Simulation summary

* θ-Al2O3 (C2/m), Si on Al's site next to a vacancy of O, charge 0, spin 1/2, on the Al site with 4 O at a mean 1.77 Å and the O site with 3 Al at a mean 1.79 Å, about C1 symmetry, nucleus: O with 1 Si at 1.70 Å and 2 Al at 1.88 to 1.94 Å, 4.27 Å from the atom with the most spin: HSE06 smallest-magnitude principal value of the ¹⁷O hyperfine tensor -40.1 MHz, ¹⁷O HFC principal value A_ii (second largest in magnitude) -41.5 MHz, largest-magnitude principal value of the ¹⁷O hyperfine tensor -55.2 MHz, core contribution to the ¹⁷O Fermi contact term 2.48 MHz
* quartz (silica) (P3_221, trigonal), complex formed by Mg replacing Si and interstitial Li, in its lowest form at each charge: DD-r²SCAN (remark: the spin is unsure; the supercell may bias an open shell's anisotropy; not checked against measurements) P_min (q = +1, E_F at VBM), lowest principal value of the elastic dipole tensor P_ij (P > 0 for expansion) 0.8 eV, intermediate principal value of the elastic dipole tensor (positive = expansive) for charge state +1, Fermi level at the VBM 3.5 eV, largest principal value of the elastic dipole tensor in charge state +1 with the Fermi level at the VBM (positive for lattice expansion) 8.7 eV
* Ga7AlAs8 (F-43m), Zr on Al's site, an ordered alloy: r²SCAN with HSE06 band edges (remark: this method missed its lab check on levels) ZPL energy for hole capture by the 0 charge state 1.12 eV, relaxation energy for hole capture in charge state 0 0.08 eV, emission FWHM at room temperature for hole capture in charge state 0 0.15 eV
* antipolar orthorhombic (Pbca) Hf0.5Zr0.5O2 with Al on 3.12% of the cation sites and H on 1.56% of the anion sites, stress-free, one quasi-random Zr16Hf15AlO63H cell: r²SCAN+rVV10 average Bader charge per Al atom 2.60 e, average Bader charge per Hf atom 2.73 e, average Bader charge per Zr atom 2.68 e, average Bader charge per H atom -0.62 e, average Bader charge per O atom -1.36 e
* gallium vacancy near the heterointerface of pseudomorphic In0.5Ga0.5As grown on InP(001), 8.1 Å into the In0.5Ga0.5As from interface 1, at a site bonded to 4 As: HSE06 (remark: one site in one model; this method missed its lab check) a_iso (75As, atom with the most spin, q = -2) 315.0 MHz
* Mo(110) (clean surface), C atom (in C4H12N2Ti; bonded to 3 H and N; C-N 1.44 Å) of the adsorbed product of the step Ti(NMe2)3* → Ti(NMe2)2* + NMe2* (earlier: Ti(NMe2)4 dissociates at its bond to NMe2), coverage 0.89 per nm²: RPBE ΔSCF on r²SCAN+rVV10 geometries (remark: its lab check passed, but had no case like this; the product may have lower forms; the hole is probably overscreened in this small cell) C 1s binding energy (referenced to the Fermi level, calibrated to one measured line) 285.61 eV
* amorphous InGaZnO4 surface with OH at an areal density of 6.9 nm⁻², surface Ga atom (bonded to 3 O, and to N of the adsorbate; 1.0 Å below the adsorbate-free surface's top heavy atom) beside the adsorbed product of the step O-Ta(NMe2)4* + H2O → O-Ta(NMe2)3(OH)* + HNMe2 (earlier: Ta(NMe2)5 binds at O-H and loses NMe2 as HNMe2), coverage 0.86 per nm²: PBEsol ΔSCF on r²SCAN+rVV10 geometries (remark: its lab check passed, but had no case like this; one small patch, and a learned potential made the glass; the surface is metastable, as it has a lower form; the product may have lower forms) Ga 2p3/2 chemical shift referenced to the substrate's own Ga 2p3/2 line 0.21 eV
* bare Ag(111), ordered monolayer of the thiol C7H8S (R-SH → RS* + ½ H2, R = benzyl): optB88-vdW on rev-vdW-DF2 geometries (remark: not checked against measurements; without the metal adatoms that real thiolates bind; a small difference, which magnifies errors) grafting energy per additional molecule between grafting densities of 3.47 and 3.97 nm⁻² (negative = favourable) -1.8 eV, grafting energy per additional molecule between grafting densities of 3.97 and 4.63 nm⁻² (negative = favourable) -1.8 eV